First-principles data

amorphous ternary oxide containing indium and gallium in a mole ratio of 1 to 2, Ga atom (bonded to 5 O at 1.87 to 1.98 Å) (the higher in coupling of 2 such), undefected host, quenched structure no. 7
functional: HSE06 on r2SCAN geometries
remark: such values missed their lab check; a learned potential made the glass
nuclear quadrupole coupling constant C_Q of ⁷¹Ga: 12.9 MHz

the aqueous oxidation of the Si-Si bond of SiH2(SiH3)-SiH3 (a cluster model of silicon) by HO2⁻, 1 further explicit water, etchant at 1 mol/L, multistep oxidation
functional: LC-ωPBE-D3(BJ)/SMD//B3LYP-D4
remark: this method missed its lab check; with so few waters the barrier may be far off
ΔG‡(25 °C, largest rise from reactants or any earlier minimum): 60.7 kJ/mol
lg(k/s⁻¹) per bond from Eyring theory at 25 °C and c(etchant) = 1 mol/L: 2.2

Ru_3/ML-MoTe$_{2}$ (ML = monolayer), most stable structure located, not reacted with the substrate
functional: DFT-PBEsol
remark: the same calculation in r2SCAN+rVV10 missed its lab check; an atom lies within the surface; includes the cost of raising sunken adatoms to the surface; rests on an intact structure that is metastable against reacting with the surface
cluster binding energy per atom vs. separated adatoms on the surface (positive = bound): -0.65 eV
E_(N−1) + E$_{1}$ − E$_{N}$ (adsorbed clusters and isolated adatom): 0.45 eV

pre-reaction complex of the gas-phase protolysis Al(CH$_{3}$)$_{2}$(OH) + H$_{2}$O → Al(CH$_{3}$)(OH)$_{2}$ + CH$_{4}$, S = 0
functional: ωB97X-D3(BJ)
length of the Al–C bond that is cleaved in the reaction: 1.96 Å
MBO of the Al–C bond that breaks in the reaction: 1.05
length of the H–O bond that is cleaved in the reaction: 0.97 Å
MBO of the H–O bond that breaks in the reaction: 0.95
distance between the Al and O atoms that become bonded in the reaction: 2.03 Å
Al-O MBO (bond formed on reaction): 0.46

reactant complex of the gas-phase oxidative addition Rh(MeCp) + SiHCl3 → RhH(SiCl3)(MeCp), spin multiplicity 3
functional: ωB97X-D3(BJ)
length of the Si–H bond that is cleaved in the reaction: 1.47 Å
MBO of the Si–H bond that breaks in the reaction: 0.93
distance between the Rh and Si atoms that become bonded in the reaction: 2.42 Å
Rh-Si MBO (bond formed on reaction): 0.55
distance between the Rh and H atoms that become bonded in the reaction: 3.05 Å
Rh-H MBO (bond formed on reaction): 0.00

amorphous 1:1:2 indium-gallium-zinc oxide, O atom (bonded to 2 Ga; 3.14 Å from the defect) at an O vacancy holding one H (charge +1; as H on metal; the missing O was bonded to 1 In and 2 Zn; nearest metals Zn at 1.9 Å, Zn at 1.9 Å, In at 2.8 Å, Ga at 3.2 Å and Ga at 3.4 Å)
functional: DFT-r2SCAN
remark: not checked against measurements; a learned potential made the glass; without the cell's charged background, about 0.2 eV higher per unit of positive charge; with the core hole its sign may differ
initial-state oxygen 1s core-electron binding energy minus its mean value in the film without defects: -0.47 eV
initial-state contribution to the O 1s binding energy shift, referenced to the same atom with no defect present: -0.03 eV

6-atom Ag cluster on hydroxylated monoclinic HfO$_{2}$($\bar{1}$11), with 2.3 terminal OH and 2.3 bridging OH per nm², most stable structure located, not reacted with the substrate
functional: HSE06+D3(BJ)//r2SCAN+rVV10
remark: the same calculation in r2SCAN+rVV10 missed its lab check
cluster binding energy per atom vs. separated adatoms on the surface (positive = bound): 1.14 eV
average energy per atom needed to remove all atoms of the cluster from the surface to vacuum as free atoms: 1.87 eV
dissociation energy into adsorbed 4-atom and 2-atom clusters: 0.97 eV

Ni substituting for W adjacent to V_Se in free-standing monolayer 2H-WSe$_{2}$
functional: r2SCAN+rVV10
thermodynamically stable charge state with the Fermi level at mid-gap: 0.00 e

gaseous RhOI, name: iodooxorhodium
functional: binary-encounter-Bethe (BEB) theory on G0W0 levels//ωB97X-D3(BJ)
remark: not checked against measurements
total ionisation cross section σ$_{ion}$ for 70 eV electrons: 12.5 Å²
total ionisation cross section σ$_{ion}$ for 100 eV electrons: 12.1 Å²
total ionisation cross section σ$_{ion}$ for 200 eV electrons: 9.66 Å²
total ionisation cross section σ$_{ion}$ for 500 eV electrons: 5.73 Å²
total ionisation cross section σ$_{ion}$ for 1000 eV electrons: 3.49 Å²

alpha-quartz SiO$_{2}$ (P3$_{2}$21, No. 154), (Ga$_\text{Si}$ + Ge$_\text{Si}$) complex, charge +1, spin 1, about C1 symmetry, nucleus: O with 1 Si at 1.61 Å and 1 Ga at 1.74 Å, 2.82 Å from the atom with the most spin
functional: r2SCAN on HSE06 geometries
¹⁷O nuclear quadrupole coupling e²Qq/h: -4.69 MHz
Voronoi spin population of the atom: 0.141 electrons

divanadium nitride (P-31m, no. 162), Ag atom occupying a N lattice site, energetically preferred site among the inequivalent ones
functional: optB86b-vdW on r2SCAN geometries
remark: not checked against measurements
dissolution energy of Ag with bulk Ag and N$_{2}$ as reference states: 8.83 eV

cubic diamond (C), (Be$_\text{C}$ + Be$_\text{C}$) complex, 0 charge state, spin-1, near-C_3v symmetry
functional: DFT-HSE06
total net spin on beryllium atoms: 0.19 electrons
total net spin on carbon atoms: 1.81 electrons

cubic BN, (Be$_\text{B}$ + H$_\text{i}$) complex, charge -1, spin 1/2, about C3v symmetry, nucleus: N with 3 B at 1.51 to 1.54 Å and 1 Be at 1.68 Å, 1.84 Å from the atom with the most spin, mean of 3 alike
functional: DD-PBE0 on HSE06 geometries
remark: this charge is never the stable one
isotropic ¹⁴N hfcc: 27.3 MHz
¹⁴N anisotropic hyperfine constant b (A∥ = a + 2b): 3.41 MHz
C$_{Q}$(¹⁴N): -1.89 MHz
Voronoi spin population of the atom: 0.060 electrons

surface-fluorinated wurtzite ZnO(10$\bar{1}$0), θ(F) = 11.9 nm⁻², ligand transfer F* + ZrCl4 → Cl* + ZrFCl3, which hands Cl to a top Zn atom (originally bonded to 4 F and 1 O), 1.34 nm² surface cell
functional: RPBE//r2SCAN+rVV10
remark: r2SCAN+rVV10 missed its lab check on barriers; a higher saddle may lie on the way; the surface is metastable, as it has a lower form
energy of the transition state relative to the isolated reactants: 0.25 eV
energy barrier of the back reaction from the adsorbed products: 0.19 eV

cubic Y$_{2}$O$_{3}$ (Ia$\bar{3}$, No. 206), point defect Cu$_\text{Y}$, 6-fold O-coordinated Y site, mean distance 2.28 Å, total magnetic moment 2 μB for q = 0 and 1 μB for q = -1, metastable configuration for q = -1
functional: DFT-r2SCAN
remark: the host also self-traps holes; from an extrapolated curve; such barriers missed their lab check, and real ones can be far lower
ΔE$_{b}$ for hole capture, q = -1 (classical, from potential energy curves along the configuration coordinate): 0.06 eV

c-BAs, (As$_\text{B}$ + H$_\text{i}$) complex, defect charge 0, point group C3v
functional: DFT-r2SCAN
H-As bond distance at the defect in the 64-site cell with one k-point: 1.581 Å
net spin magnetic moment: 1 μ_B

gas-phase reaction Mo(N(CH3)2)4 + SiH(NH2)3 → MoH(N(CH3)2)3 + Si(NH2)3(N(CH3)2), second reactant: a molecular model of a hydride on nitride; surface modeled: silicon nitride
functional: ωB97X-D3(BJ)
entropy of reaction at 298 K and 1 bar: 33.4 J/(mol K)
zero-point energy difference (products minus reactants): -4.0 kJ/mol

adsorbate-free Si$_{0.5}$Ge$_{0.5}$(100) with p(2×2) dimer buckling, one impact of a neutral 35 eV Ar atom, incidence along the surface normal, lateral distance 0.80 Å to an Ge atom at the top and 1.81 Å to an Ge atom 1.5 Å below the top, slab temperature 0 K
functional: r2SCAN+rVV10 on r2SCAN geometries
remark: not checked against measurements; not converged with the k-mesh; one trajectory, not a mean
ΔE from the pre-impact slab and free projectile to the relaxed slab and everything that left it, at rest: 3.61 eV

4H-SiC, (Sc$_\text{Si}$ + O$_\text{i}$) complex, 4H polytype, charge -1, Cs symmetry, local vibrational mode: the 3rd highest of 3, in a phonon gap
functional: PBEsol at r2SCAN's lattice
remark: its lab check passed, but had no case like this
harmonic frequency: 642 1/cm

fluorinated (111) surface of cubic bixbyite In$_{2}$O$_{3}$, 3.4 F atoms/nm², ligand transfer F* + Al(CH3)3 → CH3* + AlF(CH3)2, which hands CH3 to a top In atom (originally bonded to 3 O and 3 F; already with 2 CH3 in place of as many F; already 2.7 Å from its original site), 1.78 nm² surface cell
functional: rev-vdW-DF2//r2SCAN+rVV10
remark: not checked against measurements; the reagent may bind far more strongly at the surface's O
adsorption energy of the unreacted molecule (negative = exothermic): -1.53 eV

Ta adatom on Os(0001)
functional: DFT-PBEsol
remark: the same calculation in r2SCAN+rVV10 missed its lab check on metal adatoms
ΔE$_{ads}$ from the free atom (negative = exothermic): -8.725 eV

pristine (110) surface of rutile GeO$_{2}$, ordered monolayer of the alcohol C12H26O (R-OH → RO* + H*, R = dodecyl, H* on a surface anion), grafting density 3.74 molecules/nm², 2 per simulation cell
functional: BEEF-vdW on rev-vdW-DF2 geometries
remark: this kind of calculation missed its lab check; sensitive to the slab's thickness; such changes were mostly too negative; protons moved, so the layer isn't quite the equation's product
ΔWF upon coating (vacuum-level offset, band bending not included): -2.25 eV

ZrSi$_{2}$ (Cmcm, No. 63), C49 phase (c < a < b setting), uniaxial tension along [100], lateral stresses relaxed
functional: DFT-r2SCAN
remark: past the first instability in r2SCAN
lateral strain normal to both the tensile axis and [010] at 10% elongation: -2.2 %
lateral strain normal to both the tensile axis and [010] at 12.5% elongation: -2.8 %
lateral strain normal to both the tensile axis and [010] at 15% elongation: -3.3 %
lateral strain normal to both the tensile axis and [010] at 17.5% elongation: -3.9 %
lateral strain normal to both the tensile axis and [010] at 20% elongation: -4.4 %
lateral strain normal to both the tensile axis and [010] at 22.5% elongation: -4.6 %

Ge(001)-(2×1):H, reaction SnCl4(g) + H* → SnCl3* + HCl(g) (exchange with a surface group; the two bonds swap partners) at a surface Ge atom, 2.56 nm² surface cell
functional: rev-vdW-DF2//r2SCAN+rVV10
remark: not checked against measurements
precursor-state adsorption energy before reaction (negative = bound): -0.38 eV
ΔE$_{rxn}$ from the separated reactants to the separated products: -0.65 eV